First-principles data

According to r²SCAN, trigonal Y2Ca2Te5 [P-3m1] has a high-frequency dielectric constant ε∞ (r2SCAN) of 7.04.
At the r²SCAN level, tetragonal Bi4Ni3Mn2 [P4_2/m] shows a heat of formation of 0.0 eV atom⁻¹.
According to r²SCAN, rhombohedral Hf2MgN2 [R-3m] has a density of 9.95 g cm⁻³, an E_hull (compound itself excluded from the hull) of 102 meV atom⁻¹, an energy of cohesion of 6.23 eV atom⁻¹ and a N(EF) of 0.27 per eV per atom.
At the r²SCAN level, orthorhombic Fe6VSi6 [Immm] shows a density of 5.83 g cm⁻³, an E_hull (compound itself excluded from the hull) of 71 meV atom⁻¹, an energy of cohesion of 4.91 eV atom⁻¹ and a N(EF) of 0.54 per eV per atom.
According to r²SCAN, the (10-10) surface of ScTa3N4 [P-3m1] has a WF of 3.3 eV.
At the r²SCAN level, rhombohedral Sc8Bi7LaO24 [R3] shows a total magnetic moment per atom of 0.0 μ_B/atom.
At the r2SCAN+rVV10 level, monoclinic Ti3Bi2Na2O10 [Pc] shows a total magnetic moment per atom of 0.0 μ_B/atom.
According to the study of adsorption in HSE06+D4 (starting from r2SCAN+rVV10's structures), orthorhombic TlPSeS2 (110) [Immm] has a ΔE_ads(CO) at the HSE06-D4 level of -0.16 eV.
According to DFT-LDA, B1 barium oxide has a hydrogenic donor ionization energy ED of 1.4 meV, a hydrogenic donor radius of 56.8 Å and an effective static dielectric constant seen by a point charge of 94.8.
At the r²SCAN level, orthorhombic BeGeN2 (010) [Pna2_1] shows a γ_surf of 2.1 J/m².
At the r²SCAN level, orthorhombic AgYS2 (100) [Pnma] shows a γ_surf of 0.6 J/m².
At the r2SCAN+rVV10 level, trigonal AuPt2Bi2Te4 [P-3m1] shows a B0 of 63 GPa.
At the r²SCAN level, tetragonal V2PaGe2C [P4/mmm] shows a B0 of 180 GPa.
At the r2SCAN+rVV10 level, trigonal Ac11RaSb4Te8 [P-3m1] shows a total magnetic moment per atom of 0.0 μ_B/atom.
According to r²SCAN, monoclinic WYYbLiO6 (10-1) [P2_1] has a γ_surf of 1.0 J/m².
At the r²SCAN level, LiNb7O12 [P21/c] shows a largest local moment of 0.14 μ_B and a magnetization of 0.00 T.